Calculated properties

According to r2SCAN+rVV10//rev-vdW-DF2, Ru(dmpd)2 adsorbed on Ru(10-15) precovered with 5.9 CO per nm² (1.69 nm² cell, dmpd: 2,4-dimethylpentadienyl) (remark: the same calculation in rev-vdW-DF2 missed its lab check on clean surfaces; an adsorbed state may be short-lived; it binds differently on the clean surface) has a ΔE_ads relative to the clean surface (positive = weaker adsorption) of 1.19 eV.

According to optB88-vdW//rev-vdW-DF2, SiH2Cl2 adsorbed on Ni/Si-terminated NiSi(111) precovered with 1.3 iPr-amd per nm² (1.54 nm² cell, iPr-amd: N,N'-diisopropylacetamidinate) (remark: the same calculation in rev-vdW-DF2 missed its lab check on clean surfaces; the clean surface's cell may differ in width) has a ΔE_ads relative to the clean surface (positive = weaker adsorption) of -0.19 eV.